{"formula": "dissociative electron capture by gaseous Ti(SiCl3)Cl3 to form the TiCl3⁻ anion and neutral SiCl3", "xc": "PBE0-D3(BJ)//ωB97X-D3(BJ)", "remark": "not checked against measurements", "0 K thermochemical threshold energy [eV]": -0.35}
{"formula": "the gas-phase ion-pair formation e⁻ + SbI → Sb⁺ + I⁻ + e⁻", "xc": "ωB97M-V//ωB97X-D3(BJ)", "remark": "not checked against measurements; an atom's spin-orbit lowering may be too small", "0 K thermochemical threshold energy [eV]": 7.66}
{"formula": "dissociative ionization of gaseous GaH(NH2) into Ga(NH2) + H⁺ + 2 e⁻ by electron impact", "xc": "B2GP-PLYP-D3(BJ)//ωB97X-D3(BJ)", "remark": "not checked against measurements", "0 K thermochemical threshold energy [eV]": 14.82}
{"formula": "the gas-phase dissociative electron attachment e⁻ + PH2(SiMe3) → PH(SiMe3) + H⁻", "xc": "PBE0-D3(BJ)//ωB97X-D3(BJ)", "remark": "not checked against measurements", "0 K thermochemical threshold energy [eV]": 2.77}